Crystal, Space group, System, Functional, Remark, Result
reaction Ru(dmbd)(CO)2* → Ru(dmbd)(CO)* + CO* on Al-terminated RuAl(100), -, "dmbd: 2,3-dimethylbutadiene", rev-vdW-DF2, this method puts whole depositions too far uphill, Δ_rE for separately adsorbed species -0.13 eV
a-InGaZnO (In:Ga:Zn = 1:1:2), -, "O atom (bonded to 2 Ga and 1 Zn; 2.75 Å from the defect) at interstitial H (charge -1; as H on metal; nearest metals Ga at 1.6 Å, Zn at 2.1 Å, Ga at 2.6 Å, Zn at 2.7 Å and Ga at 3.1 Å)", LAK on r2SCAN geometries, such values missed their lab check; a learned potential made the glass; usually not the lowest form at this charge, C_Q(¹⁷O) 4.81 MHz
rhombohedral Li₃Ga₂, #166, r2SCAN-optimized geometry, r2SCAN + spin-orbit coupling + Boltzmann transport with a constant mean free path, the same calculation in r2SCAN missed its lab check, apparent charge-carrier density from the modulus of the mean Hall constant at 295 K 1.96 ×10²² cm⁻³; Hall mobility μ_H at 295 K per nanometer of mean free path 2.04 cm²/Vs
amorphous GaZnO_x (Ga/Zn = 1/2), -, "Zn atom (bonded to 4 O; 3.28 Å from the defect) at interstitial H (charge +1; as a hydroxyl; nearest metals Ga at 2.4 Å, Zn at 2.5 Å, Zn at 2.6 Å, Ga at 2.8 Å and Zn at 3.1 Å)", r²SCAN, "not checked against measurements; a learned potential made the glass; without the cell's charged background, about 0.2 eV higher per unit of positive charge; with the core hole its sign may differ", "Zn 1s binding energy shift in the initial-state approximation, relative to the Zn mean in the pristine film 0.06 eV; Zn 1s binding energy shift in the initial-state approximation, relative to the same atom without the defect 0.01 eV"
F-terminated m-HfO₂(-111) (18.3 F nm⁻²), -, "C atom (bonded to 3 H and N; one of 4 alike) of intact adsorbed SiMe2(NMe2)2, 0.76 nm⁻² coverage", PBEsol ΔSCF on r2SCAN+rVV10 geometries, "its lab check passed, but had no case like this; the surface is metastable, as it has a lower form; a bond of the surface opens", C 1s XPS peak position on a binding-energy scale zeroed at the adsorbate-free surface's vacuum level and calibrated with one measured line 292.79 eV
β-Si₃N₄(0001) with NH₂ and NH coverages of 6.0 and 6.0 nm⁻², -, "gain peak (mostly the symmetric N-H stretch of hydrogen-bonded NH2 bonded to two Si) in the infrared difference spectrum (after less before, reacting groups only, field normal to the surface, 20 cm-1 line width) of the step N-MoF5* + NH3 → N-MoF4(NH2)* + HF (earlier: MoF6 binds at N-H and loses F as HF; one surface proton had also moved), slab model with a cell area of 1.5 nm²", r2SCAN+rVV10, such values missed their lab check in r2SCAN+rVV10; the product may have lower forms, harmonic vibrational wavenumber ν̃ 3126 cm-1
net ALD reaction TaI₅(g) + 13/4 SiH₄(g) → TaSi₂(s) + 13/2 H₂(g) + 5/4 SiI₄(g), -, -, r2SCAN+rVV10//rev-vdW-DF2, "this method missed its lab check, putting depositions too far uphill", electronic energy of reaction -1.69 eV; ΔG at 200 °C with each gas at 1 bar -3.53 eV; ΔG at 300 °C with each gas at 1 bar -3.87 eV; ΔG at 400 °C with each gas at 1 bar -4.23 eV
electron-induced heterolytic cleavage GeH₂(C₂H₄) → GeH(C₂H₄)⁺ + H⁻ in the gas phase, -, -, r2SCAN-D4//ωB97X-D3(BJ), not checked against measurements, thermodynamic energy threshold E_thr at 0 K 9.23 eV